Simulation summary

When orthorhombic SrWO<sub>4</sub>(110) (Cmc2<sub>1</sub>, #36) (d<sub>slab</sub> = 11.2 Å) is calculated with HISS (remark: doubtful: the cells may differ in a second way, such as a distortion that only some of them made, so their differences needn't come from the stated change), the electron affinity is 2.37 eV. We ran r2SCAN+rVV10 on a 2D sheet of trigonal Zr<sub>3</sub>SSe<sub>5</sub> (P31m, #157) (2-layer-thick film) and found that its electron affinity is 5.24 eV. When Mo incorporated on the Ta sublattice (Mo<sub>Ta</sub>) in tetragonal HfTaSe (P4/nmm, #129) (1 out of 8) is calculated with r2SCAN+D3(BJ)-ATM, the substitution energy is -0.04 eV. We ran GGA-PBEsol on tetragonal Ir<sub>2</sub>Co<sub>3</sub> (I4/mmm, #139) (remark: without LO-TO splitting) and found that its highest zone-center phonon frequency is 265 cm⁻¹. When neutral O at an interstitial site (O<sub>i</sub>) in tetragonal SrRu<sub>2</sub>GeP (I4mm, #107) (25-atom simulation cell) is calculated with r²SCAN, the density of states within about 0.4 eV of the Fermi level is 0.355 states/eV per atom. When a (110) surface slab of Mg<sub>3</sub>Ir<sub>2</sub>Ag (thickness t ≈ 11 Å (ordered-cell indices)) is calculated with HSE, the work function is 4.32 eV. When monoclinic Cd<sub>5</sub>HgS<sub>3</sub>Te<sub>2</sub>Se (Cm, #8) is calculated with GGA-PBEsol (remark: doubtful: the gap is so narrow that the bands may be inverted), the hole mass (harmonic mean over directions) is 0.126 m_e. We ran GGA-PBEsol on monoclinic Sc<sub>2</sub>Zn<sub>2</sub>Sn (C2/m, #12) and found that its density of states within about 0.4 eV of the Fermi level is 0.722 states/eV per atom. When cubic MgTaRuIr(110) (F-43m, #216) (d<sub>slab</sub> = 11.0 Å) is calculated with DFT-LDA, the work function is 4.35 eV. We ran r²SCAN on a (11-20) surface slab of SrCu<sub>3</sub> (≈10-Å-thick layer) and found that its work function is 3.32 eV. When a neutral Au-on-Ni antisite (Au<sub>Ni</sub>) (site 1 of 2) in tetragonal Ni<sub>2</sub>AuCu (I-4m2, #119) (32-atom simulation cell) is calculated with r2SCAN+rVV10, the density of states within about 0.4 eV of the Fermi level is 0.825 states/eV per atom, the spin polarisation near the Fermi level is -59.87 %, the net spin moment of the cell is 8.697 μB and the largest spin moment on one atom is 0.735 μB. When cubic CrMo<sub>3</sub>Fe<sub>16</sub>Rh<sub>4</sub> (P-43m, #215) is calculated with GGA-PBEsol (remark: doubtful), the density of states within about 0.4 eV of the Fermi level is 0.989 states/eV per atom, the spin polarisation near the Fermi level is 11.20 %, the largest spin moment on one atom is 2.226 μB and the energy of mixing from CrFe4Rh and MoFe4Rh in the F-43m structure is 1.116 meV/atom.